DFT results

theta-Al2O3 (C2/m), Hf on Al's site next to Hf on Al's site, charge +1, spin 1/2, on the Al site with 6 O at a mean 1.93 Å and the Al site with 6 O at a mean 1.93 Å, about Cs symmetry, nucleus: Al with 6 O at 1.84 to 2.01 Å, 3.01 Å from the atom with the most spin, mean of 2 alike; PBEsol on HSE06 geometries (remark: the isotropic part lacks core polarization); isotropic hyperfine parameter a for ²⁷Al 15.6 MHz; ²⁷Al dipolar hyperfine coupling b (A$_{∥}$ = a$_{iso}$ + 2b) 0.58 MHz
wurtzite AlN (P63mc), Ta on Al's site, charge -1, spin 3/2, about Cs symmetry, nucleus: Al with 4 N at 1.82 to 1.90 Å, 3.21 Å from the atom with the most spin, mean of 2 alike; HSE (remark: sensitive to the k-mesh; the isotropic part lacks core polarization); isotropic hyperfine parameter a for ²⁷Al 20.2 MHz; ²⁷Al dipolar hyperfine coupling b (A$_{∥}$ = a$_{iso}$ + 2b) 0.99 MHz